First-principles data

Calculations on Na3Ba3Sb2Bi [P-62m] with r2SCAN meta-GGA yield a directionally averaged hole effective mass (harmonic mean) of 0.283 m₀.